First-principles data

Calculations on a neutral vacancy on the barium sublattice (VBa) (site 1 of 2) in Ba3As2P [#189] (36-atom cell) with r2SCAN+D3(BJ) yield a total magnetic moment per cell of 2 μB and a highest spin moment of any atom of 0.169 μB. With DFT-HSE06, we obtain for In4AuIrSr2(010) surface [#38] (9.0 Å film) a calculated bandgap of 0.00 eV. With v2-sregTM, we obtain for the (100) surface of Zr2PtSi2 [P4/mbm] (6.3 Å film) a valence band maximum below the vacuum level of 3.87 eV. Calculations on FeMn5 [#187] with PBEsol+SOC yield a DOS near EF (about ±0.4 eV) of 1.097 states/eV per atom and a mixing energy relative to Fe and Mn in the P6/mmm structure of -21.34 meV atom⁻¹. With N12, we obtain for CuRh5Y6(010) surface [#65] (14.3 Å film) a work function of 3.10 eV. Calculations on Pd4TiHf [#65] with DFT-HSE06 (remark: doubtful: it includes the strain energy of another functional's geometry) yield a ΔHf of -0.87 eV per atom. Calculations on Mg4CaBa5(101) surface [#123] (4.2 Å film) with DFT-HSE06 yield a DOS near EF (about ±0.2 eV) of 1.574 states/eV per atom. Calculations on the (100) surface of CaYZn4 [Immm] (8.8 Å film) with DFT (LDA) yield a DOS near EF (about ±0.2 eV) of 0.881 states/eV per atom.